compound, space group, system, method, remark, result
IGZO, "P2/m, No. 10", "Si(Ga)-O(i) associate, ordered cation arrangement, most stable geometry at each charge q", r²SCAN, not checked against measurements, "Ω_rel for q = -1 with EF at the valence-band maximum 1.7 Å^3; relaxation volume at charge -1, Fermi level at the bottom of the conduction band -1.4 Å^3; gradient of formation energy against tensile biaxial strain, (001) plane, charge -1, p-type limit (EF at VBM) -188 meV/%; strain coefficient of the formation energy for uniaxial stress along [100], tension positive, charge state q = -1, EF = VBM -31 meV/%"
hexagonal lanthana, "P-3m1, No. 164", "Cu(La) defect, lowest formation energy configuration for each q", DD-r2SCAN, not checked against measurements, "Ω_rel at q = 0 -5.7 Å^3; strain derivative of the formation energy in charge state 0 under tensile biaxial strain in the (001) plane -38 meV/%; rate of change of the formation energy with uniaxial-stress tensile strain along [100], q = 0, lowest value over orientations -35 meV/%; strain derivative of the defect formation energy for uniaxial stress along [100] (tensile strain positive), charge state 0, maximum over defect orientations 9 meV/%"
AlCu, "C2/m, No. 12", "off-center substitutional Cl at the Cu site, the 4i Cu position whose shortest interatomic distance is 2.38 Å, to Al, lattice parameter β = 125°", r²SCAN, a host atom left its site as it relaxed, "ΔV_rel, 240-site supercell 13.8 Å^3; shortest defect–Al distance 2.27 Å; off-center displacement of the Cl defect atom 1.44 Å"
4H-silicon carbide, -, "Ru(Si) defect, lowest formation energy configuration for each q", DD-r2SCAN, not checked against measurements, "Ω_rel for q = +1 with EF at the valence-band maximum 4.4 Å^3; relaxation volume at charge +1, Fermi level at the bottom of the conduction band 4.9 Å^3; gradient of formation energy against tensile biaxial strain, (001) plane, charge +1, p-type limit (EF at VBM) -153 meV/%; strain derivative of the defect formation energy for uniaxial stress along [100] (tensile strain positive), charge state +1, EF at the VBM, minimum over defect orientations -65 meV/%; maximum strain derivative of the defect formation energy over orientations, uniaxial tension along [100], charge state +1, Fermi level at the VBM -52 meV/%"
monoclinic hafnia, "P21/c, No. 14", "Zr(i) defect, at the global minimum of its migration energy profile", r²SCAN, a rival form or path lies close; not checked against measurements, "Ω_rel for q = +4 with EF at the valence-band maximum 20.4 Å^3; relaxation volume at charge +4, Fermi level at the bottom of the conduction band 23.9 Å^3"
wurtzite ZnO, P63mc, "Mo on Zn's site, in its lowest form at each charge", DD-r2SCAN, not checked against measurements, "Ω_rel for q = +3 with EF at the valence-band maximum 17.0 Å^3; relaxation volume at charge +3, Fermi level at the bottom of the conduction band 24.4 Å^3; gradient of formation energy against tensile biaxial strain, (001) plane, charge +3, p-type limit (EF at VBM) -268 meV/%; strain derivative of the defect formation energy for uniaxial stress along [100] (tensile strain positive), charge state +3, EF at the VBM, minimum over defect orientations -75 meV/%; maximum strain derivative of the defect formation energy over orientations, uniaxial tension along [100], charge state +3, Fermi level at the VBM -70 meV/%"
ordered Hf0.5Zr0.5O2, "Pc, No. 7", "Mn(i) defect, ordered alloy, lowest-energy configuration along the migration path", HSE06, a rival form or path lies close; not checked against measurements, Ω_rel at q = 0 9.9 Å^3
silicon-I, -, "C(Si)-Cr(i) associate, lowest formation energy configuration for each q", HSE06, -, "Ω_rel at q = 0 -7.6 Å^3; biaxial strain coefficient of the defect formation energy ((001) plane, tensile positive), lowest value over all orientations, charge state 0 55 meV/%; biaxial strain coefficient of the defect formation energy ((001) plane, tensile positive), highest value over all orientations, charge state 0 66 meV/%; rate of change of the formation energy with uniaxial-stress tensile strain along [110], q = 0, lowest value over orientations -52 meV/%; strain derivative of the defect formation energy for uniaxial stress along [110] (tensile strain positive), charge state 0, maximum over defect orientations 103 meV/%"
2H-aluminum nitride, -, "O(N)-Vac(N) associate, lowest formation energy configuration for each q", HSE06, not checked against measurements, "Ω_rel at q = 0 -0.2 Å^3; strain derivative of the formation energy in charge state 0 under tensile biaxial strain in the (001) plane 34 meV/%; rate of change of the formation energy with uniaxial-stress tensile strain along [100], q = 0, lowest value over orientations -22 meV/%; strain derivative of the defect formation energy for uniaxial stress along [100] (tensile strain positive), charge state 0, maximum over defect orientations 80 meV/%"
anatase titanium dioxide, -, "Co(Ti) defect, lowest formation energy configuration for each q", HSE06, not checked against measurements, "Ω_rel for q = -2 with EF at the valence-band maximum 4.4 Å^3; relaxation volume at charge -2, Fermi level at the bottom of the conduction band 4.8 Å^3"
monoclinic zirconium dioxide, "P21/c, No. 14", "Re(Zr) defect, lowest formation energy configuration for each q", DD-r2SCAN, not checked against measurements, "Ω_rel for q = +2 with EF at the valence-band maximum -7.0 Å^3; relaxation volume at charge +2, Fermi level at the bottom of the conduction band -6.4 Å^3"
zinc-blende gallium arsenide, "F-43m, No. 216", "Vac(As)-Vac(Ga) associate, lowest formation energy configuration for each q", HSE06, -, "Ω_rel at q = 0 0.8 Å^3; strain derivative of the formation energy in charge state 0 under tensile biaxial strain in the (001) plane -4 meV/%; rate of change of the formation energy with uniaxial-stress tensile strain along [110], q = 0, lowest value over orientations -16 meV/%; strain derivative of the defect formation energy for uniaxial stress along [110] (tensile strain positive), charge state 0, maximum over defect orientations 12 meV/%"
sapphire (aluminum oxide), -, "W(Al) defect, lowest formation energy configuration for each q", r²SCAN, not checked against measurements, "Ω_rel for q = +1 with EF at the valence-band maximum 8.9 Å^3; relaxation volume at charge +1, Fermi level at the bottom of the conduction band 16.9 Å^3"
copper, "Fm-3m, No. 225", "P–vacancy complex, P adjacent to 12 Cu", r²SCAN, "rough, from a coarse k-mesh", trace of the relaxation volume tensor 1.5 Å^3
beta-silicon nitride, -, "P(N)-Vac(N) associate, at the global minimum of its migration energy profile", HSE06, a rival form or path lies close; not checked against measurements, "Ω_rel for q = +1 with EF at the valence-band maximum 8.2 Å^3; relaxation volume at charge +1, Fermi level at the bottom of the conduction band 10.4 Å^3"
wurtzite gallium nitride, -, "Ag(Ga) defect, lowest formation energy configuration for each q", HSE06, not checked against measurements, "Ω_rel at q = 0 7.4 Å^3; strain derivative of the formation energy in charge state 0 under tensile biaxial strain in the (001) plane -154 meV/%; rate of change of the formation energy with uniaxial-stress tensile strain along [100], q = 0, lowest value over orientations -66 meV/%; strain derivative of the defect formation energy for uniaxial stress along [100] (tensile strain positive), charge state 0, maximum over defect orientations -25 meV/%"
fluorite-type CoSi2, Fm-3m, "Re on Co's site next to a vacancy of Co, in the lowest form on its migration path", RPBE, not checked against measurements, trace of the relaxation volume tensor 2.7 Å^3
copper dialuminide, "I4/mcm, No. 140", Ge(Al) defect, r²SCAN, -, "ΔV_rel, 192-site supercell 1.6 Å^3; shortest defect–Cu distance 2.57 Å; off-center displacement of the Ge defect atom 0.06 Å; Q_Bader(Ge), defect atom -0.66 e"
orthorhombic nickel monosilicide, "Pnma, No. 62", "Ge(Ni)-Vac(Ni) associate, at the global minimum of its migration energy profile", RPBE, a rival form or path lies close; not checked against measurements, trace of the relaxation volume tensor 3.3 Å^3
zinc-blende SiGe, F-43m, "P on Ge's site next to Sb on Si's site, an ordered alloy, in its lowest form at each charge", r²SCAN, not checked against measurements, "Ω_rel at q = 0 9.7 Å^3; strain derivative of the formation energy in charge state 0 under tensile biaxial strain in the (001) plane -66 meV/%; rate of change of the formation energy with uniaxial-stress tensile strain along [110], q = 0, lowest value over orientations -69 meV/%; strain derivative of the defect formation energy for uniaxial stress along [110] (tensile strain positive), charge state 0, maximum over defect orientations 5 meV/%"
palladium, "Fm-3m, No. 225", "N–vacancy complex, N adjacent to 5 Pd", r²SCAN, "run without spin, though r2SCAN would give the crystal moments; rough, from a coarse k-mesh", trace of the relaxation volume tensor 3.1 Å^3
Ni5Al3, Cmmm, "Al on Ni's site, the 2a Ni site, with the a axis shorter than b", r²SCAN, -, "ΔV_rel, 192-site supercell 4.3 Å^3; shortest defect–Ni distance 2.43 Å; Q_Bader(Al), defect atom 1.92 e"
rock-salt zirconium nitride, -, "He(i) defect, at the global minimum of its migration energy profile", RPBE, not checked against measurements, trace of the relaxation volume tensor 5.7 Å^3
diamond-cubic germanium, -, "Zr(i) defect, at the global minimum of its migration energy profile", HSE06, the same calculation in r2SCAN missed its lab check, "Ω_rel for q = +2 with EF at the valence-band maximum 23.8 Å^3; relaxation volume at charge +2, Fermi level at the bottom of the conduction band 40.1 Å^3"